DFT results

- KSrP [P4/nmm]: LAK conduction-band effective mass 0.32 m_e
- TiMo2Mn [F-43m]: hybrid DFT (HSE06) computed bandgap energy 0.0 eV
- Sc5Ag4Zn [P4/mmm], -4.5% axial strain in the [110] direction: hybrid DFT (HSE06) (remark: doubtful) strain energy 11.87 meV per atom
- Mg2Ga2S2Se3 [P-3m1]: optPBE-vdW formation energy from the elements -1.1 eV/atom
- ordered ZrTe0.75Se1.25 [Pm]: DFT (r2SCAN) average distance from the Zr site to its 6 nearest neighbors 2.774 Å
- rock-salt indium nitride: BEEF-vdW K0 150 GPa [experimental value: bulk modulus = 163 GPa (rock-salt, high-pressure phase, zero-pressure value, energy-dispersive XRD)]
- Nb2MnRu3 [P4/mmm]: WC (remark: not the ground state) formation energy from the elements -0.1 eV/atom
- AgHgSI [Pmma], +1.6% equibiaxial strain in (001): GW (G0W0 from r2SCAN) computed Eg^dir 2.465 eV